Compound; Symmetry; Functional; E_form [eV atom⁻¹]
Sc4Pd3Si; Im-3m, cubic; r²SCAN; -0.85